the gas-phase dissociative ionization e⁻ + HiPr-amd → CH3CHNC(CH3)NHCH(CH3)2 + CH3⁺ + 2 e⁻ (parent molecule: N,N'-diisopropylacetamidine) was studied in ωB97M-V//ωB97X-D3(BJ), where its Eth (thermochemical, 0 K) equals 12.92 eV.

A Zn atom (bonded to 5 O; 2.59 Å from the defect) at interstitial H (charge -1; as a hydroxyl; nearest metals Zn at 2.5 Å, Zn at 2.6 Å, In at 2.6 Å, In at 2.6 Å and In at 2.8 Å) in amorphous In-Zn oxide (In:Zn = 2:1) was studied in DFT (r2SCAN) (remark: not checked against measurements; a learned potential made the glass; it may ionize in a larger cell; metals trap two of the electrons, and in HSE06 such forms are almost never as stable as charge +1; includes a lasting rearrangement of the glass; without the cell's charged background, about 0.2 eV higher per unit of positive charge; with the core hole its sign may differ), where its initial-state contribution to the Zn 1s binding energy shift from the average over Zn atoms in the defect-free film equals -0.11 eV and its initial-state contribution to the Zn 1s binding energy shift, referenced to the same atom with no defect present equals 0.08 eV.